Within HSE06 on r²SCAN+rVV10 geometries, layered hexagonal GaN co-doped with 25 cat% Ca and 25 cat% Zr, held flat (fully relaxed, single Ga24Ca12Zr12N48 SQS) (remark: not checked against measurements) is found to have a ΔE vs. wurtzite (B4) of 136.1 meV per formula unit. Within rev-vdW-DF2, cyclo-[CH2CHCHCHCHCH] on Al-terminated RuAl(100) is found to have a net charge of the adsorbed species by Bader analysis of -2.13 e, a ΔΦ (after minus before adsorption) at one adsorbate per 1.07 nm² of 0.43 eV and a highest adsorbate normal-mode frequency (harmonic approximation) of 3030 cm^-1. Within PBE0-D3(BJ)//ωB97X-D3(BJ), gaseous GaH2(PH3) (name: dihydrido(phosphine)gallium) (remark: not checked against measurements) is found to have an ionisation energy (vertical) of 6.76 eV, an adiabatic ionization energy of 5.96 eV, a vertical electron affinity (VEA) of 0.45 eV, an electron affinity E(optimized neutral) − E(optimized anion) of 0.94 eV and a vertical photodetachment energy of the anion of 1.30 eV. InGaZnO4 (space group R3m) doped with 3.1×10²¹ cm⁻³ Mg on 25% of the Zn sites (layered Ga/Zn ordering, periodically repeated neutral impurities, r2SCAN lattice of the pure host crystal, spin-orbit coupling not included) was studied in TASK on r²SCAN geometries (remark: the same calculation in HSE06 missed its lab check), where its calculated doping-induced band gap change between the host-like band edges equals 0.288 eV. Within RPBE on rescaled r²SCAN geometries, a freestanding 0.68 nm thick membrane with (110) surface orientation, made of MoSi2 (moly disilicide) (I4/mmm) (3 layers of atoms, upper face decorated with ordered nitrogen adatoms at an areal density of 5.6 nm⁻²) (remark: this method missed its lab check on elements' work functions) is found to have a WF (avg. of top and bottom faces) of 4.49 eV. Within ωB97M(2)//PBE0-D3(BJ), the gas-phase reaction GaH2(tBu) → GaH3 + Me2C=CH2 (remark: the same calculation in ωB97M-V missed its lab check) is found to have a one-step enthalpy of the transition state relative to the reactants at 298 K of 137.7 kJ/mol. The reaction SiMe3Cl → SiC2H6* + CH3* + Cl* (SiMe3Cl = chlorotrimethylsilane) on clean (0001) facet of Ru (surface cell area 1.01 nm²) was studied in optB88-vdW//r²SCAN+rVV10 (remark: not checked against measurements; other bonds change too), where its ΔE, separated reactants → adsorbed products, annealed surface equals -1.87 eV. the gas-phase reaction AlH2(OEt) → AlH2 + OEt was studied in a collision-limit estimate on CCSD(T)//PBE0-D3(BJ) (remark: not checked against measurements), where its maximum possible log10 k∞ at 200 °C, k∞ in s⁻¹ equals -35.4, its maximum possible log10 k∞ at 300 °C, k∞ in s⁻¹ equals -26.0 and its maximum possible log10 k∞ at 400 °C, k∞ in s⁻¹ equals -19.4. Within HSE, a F interstitial defect adjacent to a H interstitial defect in quartz (silicon(IV) oxide) (P3_221) (charge -1, spin 1/2, about C1 symmetry, nucleus: H with 1 Si at 2.18 Å and 3 O at 2.29 to 2.43 Å, part of the defect and with the most spin) (remark: this charge is never the stable one) is found to have a ¹H HFC Axx (principal value of smallest magnitude) of 1401 MHz, a ¹H hyperfine parameter A2 (principal values ordered by magnitude) of 1402 MHz and a ¹H HFC Azz (principal value of largest magnitude) of 1411 MHz. Within r²SCAN+rVV10//rev-vdW-DF2, W(110) with adsorbed AlH2Br (remark: the same calculation in rev-vdW-DF2 missed its lab check; some starts fell apart, so it may be short-lived) is found to have an Ead (negative = bound) of -3.89 eV and a formation energy relative to Al(s), HBr(g) and H2(g) of -3.99 eV. YAu3 (Pmmn) (relaxed using the r2SCAN functional, a the shortest axis and b the longest) was studied in LAK, where its ⟨vF⟩ equals 7.55 ×10⁵ m/s. the RuH(CO)2⁺ + H + 2e⁻ channel in electron ionization of gaseous RuH2(CO)2 was studied in PBE0-D3(BJ)//ωB97X-D3(BJ) (remark: not checked against measurements), where its thermodynamic threshold (T = 0 K) equals 10.25 eV. A B interstitial defect in ferroelectric orthorhombic zirconium(IV) oxide was studied in r²SCAN with HSE06 band edges (remark: a lower state may be missing; a further charge may be stable), where its upper limit of the stable charge-state range equals 3 e and its minimum stable charge state equals -1 e. Within r²SCAN, a Ga atom (bonded to 4 O; 3.65 Å from the defect) at an O vacancy holding one H (charge -1; as H on metal; the missing O was bonded to 2 In and 1 Ga; nearest metals In at 1.9 Å, In at 2.5 Å, Ga at 3.1 Å, Ga at 3.7 Å and Ga at 3.8 Å) in InGaZnO4 in the amorphous state (remark: such values missed their lab check; a learned potential made the glass; it may ionize in a larger cell; metals trap two of the electrons, and in HSE06 such forms are almost never as stable as charge +1) is found to have a ⁷¹Ga C_Q of -14.7 MHz and a quadrupolar asymmetry of 0.63. Br_Si in ZrSi2(021) (Si termination, depth 0.4 Å) (axes c < a < b) was studied in r²SCAN+rVV10 on rescaled rev-vdW-DF2 geometries (remark: the same calculation in rev-vdW-DF2 missed its lab check on pure metals), where its substitutional formation energy E_f (μ_Br from gaseous HBr minus 1/2 H2, μ_Si from bulk solid Si) equals -1.50 eV and its impurity segregation energy, E(this site) − E(same site type 5.3 Å deep) equals -3.29 eV. Within ωB97M-V//ωB97X-D3(BJ), the gas-phase dissociation GeF4(NHMe2)⁺ (in loosely held pieces) → GeF4 + HNMe2⁺ (remark: not checked against measurements) is found to have an energy change on dissociation at 0 K of 0.26 eV. non-polar orthorhombic (Pbcn) Hf0.5Zr0.5O2 with Lu on 3.12% of the cation sites and Ta on 3.12% of the cation sites (stress-free, one quasi-random Hf15Zr15LuTaO64 cell) was studied in GGA-PBEsol (remark: not checked against measurements), where its shortest axis of the pseudocubic unit cell equals 4.944 Å, its intermediate axis length of the pseudocubic unit cell equals 5.202 Å and its longest cell edge in the pseudocubic setting equals 5.700 Å. A C atom (in C2H3O2; bonded to 3 H and C) of reacted acetic acid (split into C2H3O2 (on Zn) and H (on O)) on hydroxyl-terminated wurtzite ZnO(0001) with bridging OH at a surface density of 5.6 nm⁻² (coverage 0.92 × 10¹⁴ cm⁻²) was studied in HSE06 ΔSCF on r²SCAN+rVV10 geometries (remark: the slab has an unscreened polarization field; the slab's own field lowers the top's lines by roughly 0.2 eV against the substrate's; other products may be lower), where its C 1s core ionization energy (relative to the vacuum level of the surface with no adsorbate, calibrated using one experimental peak) equals 289.09 eV. Within r²SCAN-D4//ωB97X-D3(BJ), the gas-phase dissociative electron attachment e⁻ + GeH2(OH) → GeH2 + OH⁻ (remark: not checked against measurements) is found to have a thermodynamic threshold (T = 0 K) of 1.68 eV. Within r²SCAN on HSE06 geometries, a substitutional Cu impurity in cubic diamond (carbon) (charge 0, spin 3/2, about Td symmetry, nucleus: C with 3 C at 1.50 Å and 1 Cu at 1.79 Å, 1.79 Å from the atom with the most spin, mean of 4 alike) (remark: in a test radical the isotropic part was over 25% off the all-electron value) is found to have a carbon-13 contact hyperfine coupling of 26.9 MHz and a ¹³C anisotropic hyperfine parameter b (A∥ = a + 2b) of 15.5 MHz. Within ωB97X-D3(BJ), gaseous WFCl5⁻ (doublet, anion of: pentachlorofluorotungsten) is found to have a largest chlorine–tungsten–fluorine bond angle of 180 deg. Within r²SCAN+rVV10, one CO2 molecule in amorphous Si28B6P4O75 (BPSG, 3 B : 2 P : 14 Si) (at the saddle point in the ring of 8 Si, 1 B, 2 P and 11 O atoms forming one cell's bottleneck, centered 1.85 Å from the closest atom of the undeformed glass, with a closest contact of 2.52 Å between C and O) (remark: the glass is a bond-switching model) is found to have an ω_harm of the guest (7th highest mode, fixed host) of 130 cm^-1 and an ω_harm of the guest (8th highest mode, fixed host) of 120 cm^-1. polar orthorhombic (Pca21) Hf0.5Zr0.5O2 with Ce on 6.25% of the cation sites (clamped to the polar phase's (111) plane at -1% biaxial strain, in its own lowest orientation, one quasi-random Hf15Zr15Ce2O64 cell) was studied in HSE06 on r²SCAN+rVV10 geometries (remark: not checked against measurements), where its HOMO energy relative to the polar Pca2_1 film, anion-aligned equals 0.00 eV and its conduction band edge relative to that of the polar Pca21 film, with levels aligned at the anions equals 0.00 eV. Within r²SCAN, Co at the Σ11 (113)[1-10] symmetric tilt grain boundary in fcc Cu (1.18 solute atoms per nm²) (remark: this method missed its lab check; the solute's site lies off the boundary plane) is found to have a segregation energy at the most favorable segregation site, referenced to the lowest-energy bulk Cu site (negative means segregation is favorable) of 0.00 eV. the ALD surface step MoO2F2* + B* → MoO2F* + BF* on Mo(110) with 23.2 nm⁻² of preadsorbed B (supercell area of 1.12 nm²) was studied in rev-vdW-DF2, where its length of the breaking Mo-F bond in the transition state equals 2.00 Å, its length of the forming F-B bond in the transition state equals 1.98 Å, its TS imaginary mode frequency with a frozen slab (absolute value) equals 168 cm^-1, its Bader charge on the adsorbate in the transition state (net) equals -0.14 e and its ZPE correction to Ea,fwd equals -0.04 eV. the second intermediate (Int2) for HF2⁻ attack on Si(SiH3)2(OH)-GeH3 (a cluster representing SiGe) leading to Si–Ge bond rupture in water (3 further explicit waters, etchant at 1 mol/L, associative path; at this point: with the bond broken and a new group on the center) was studied in ωB97M-V/SMD//B3LYP-D4, where its Si–Ge(leaving group) Wiberg bond index equals 0.17, its intrinsic atomic orbital partial charge on the central silicon atom equals 1.05 e, its IAO atomic charge on the departing Ge atom equals -0.28 e and its Si–F Wiberg index for the newly created bond equals 0.54. Within r²SCAN, an O atom (bonded to 1 In and 2 Ga; 2.65 Å from the defect) at an O vacancy holding two H (charge 0; as two H on metals; the missing O was bonded to 1 In, 1 Ga and 2 Zn; nearest metals In at 1.9 Å, Ga at 2.0 Å, Zn at 2.1 Å, Zn at 2.2 Å and Zn at 3.6 Å) in non-crystalline In–Ga–Zn oxide with [In]:[Ga]:[Zn] = 2:1:1 (remark: not checked against measurements; a learned potential made the glass; with the core hole its sign may differ) is found to have an O 1s BE shift (initial state only) vs. mean O BE of the defect-free film of -0.07 eV and a ΔEB(O 1s, initial state) with respect to the same site in the defect-free cell of -0.16 eV. Within HSE06-D3(BJ)//r²SCAN+rVV10, the reaction Al* + 3 F* + 2 CO(g) → Al vacancy + AlF3(CO)2(g) at a top Al atom (originally bonded to 2 O and 2 F) on amorphous Al2O3 with 7.2×10¹⁴ F atoms/cm² (1.11 nm² supercell) (remark: not checked against measurements; one patch of a glass that a learned potential made; the surface is metastable, as it has a lower form) is found to have an overall reaction energy per removed atom of 2.14 eV. A surface Ir atom (bonded to 9 Ir, and to N of the adsorbate; 1.2 Å below the adsorbate-free surface's top heavy atom) beside intact adsorbed N2H4 on Ir(111) with one fcc-bound O atom per four top-layer Ir atoms (2×2 periodicity) (coverage 0.98 × 10¹⁴ cm⁻²) was studied in PBEsol ΔSCF on r²SCAN+rVV10 geometries, where its binding energy of the Ir 4f7/2 photoemission line (zero at the Fermi level, calibrated using one measured line) equals 60.55 eV and its iridium 4f7/2 core-electron binding energy shift (ΔCEBE) from the same level in the substrate equals -0.26 eV. H3O⁺-assisted cleavage of the Si–N bond by HF in water for the Si(NH2)3-N(CH3)SiH3 cluster model of SiCN (extra explicit H2O: 3, etchant: 1 mol/L, preassociated, mechanism: associative) was studied in r²SCAN-D4/SMD//B3LYP-D4 (remark: this method missed its lab check; in ωB97M-V/SMD it lies below a neighboring minimum, so is no barrier from that side), where its ΔG_TS4 relative to the sum of the isolated reactants (H transfer, T = 25 °C) equals -135.0 kJ/mol. Within PW6B95-D3(BJ)//ωB97X-D3(BJ), the gas-phase reaction HfCpCl3 + HOSiH2OSiH2OH → Hf(OSiH2OSiH2OH)CpCl2 + HCl (second reactant: a molecular model of a pair of neighbouring silanols; surface modeled: silica) (remark: not checked against measurements; the saddle lies below the separated products; a proton relay through the neighboring OH wasn't searched, and can be far lower; another of the model's groups binds in the highest saddle, which may lie too low) is found to have a ΔH‡(298 K) relative to separated reactants on the singlet surface of -43.6 kJ/mol. Within r²SCAN-D4//ωB97X-D3(BJ), gaseous ClO (name: chlorine monoxide) is found to have an adiabatic ionization energy of 10.67 eV.